DFT results

Within transition-state theory on r2SCAN+rVV10 (no better than guessing on published processes), the initial uptake of tricarbonyl(trimethylenemethane)ruthenium after the inhibitor 1,2,4-triazole (100 Pa; a layer with a one-molecule gap in each cell wherever it stays) on bare TiN(100) versus amorphous SiO2 with 4.1 OH per nm² (precursor at 10 Pa) (remark: this method missed its lab check on sticking probabilities; first steps on ideal surfaces, not a film's selectivity; one patch of a glass that a learned potential made; the reference surface relaxed to a lower form; the slab has a lower form; this approach missed its lab check on selectivity; uptake on TiN(100) may be too low) is found to have a log₁₀ of the uptake-rate ratio of TiN(100) to SiO₂ at 150 °C of -8.1.